Simulation summary

| Compound | Space group | Functional | Remark | Bulk over shear modulus | Longitudinal sound speed [km/s] | Transverse sound speed [km/s] | Mean sound speed [km/s] | Debye temperature [K] | Minimum lattice thermal conductivity [W/(m K)] |
|---|---|---|---|---|---|---|---|---|---|
| RuFeZrHf | F$\bar{4}$3m, No. 216 | r2SCAN | metallic, and in good metals electrons carry most of the heat | 2.23 | 5.05 | 2.67 | 2.99 | 349 | 0.89 |